Computed values

formula  system  functional  remark  ¹⁷O isotropic hyperfine coupling constant [MHz]  A_dip(¹⁷O) (A∥ = A_iso + 2A_dip) [MHz]  nuclear quadrupole coupling constant of ¹⁷O [MHz]  Voronoi spin population of the atom [electrons]
α-quartz silicon dioxide  fluorine on the oxygen site adjacent to interstitial hydrogen (F_{O}–Hᵢ), charge +1, spin 1/2, about C1 symmetry, nucleus: O with 2 Si at 1.57 to 1.62 Å, 2.25 Å from the atom with the most spin  DD-PBE0 on HSE06 geometries  this charge is never the stable one  -47.9  -9.41  -5.96  0.050